Calculated properties

Task: estimate the optPBE-vdW result for a neutral Sb-on-Rh antisite defect in cubic RhVSb (space group F-43m) (pure-element reservoirs, 24-atom supercell) (remark: doubtful: it includes the strain energy of another functional's geometry).
Answer: E_form 5.37 eV

Q: What does r²SCAN give for a neutral O vacancy (next to 1 Hf and 2 Sn) in HfSnO4 (space group Pmmm) (24-atom cell, from the pure elements) (remark: doubtful: it includes the strain energy of another functional's geometry)?
A: The E_form is 4.89 eV.